First-principles data

crystal; method; total dipole moment [D]
gaseous IrH(EtCp)Cl(CO); ωB97X-D3(BJ); 5.68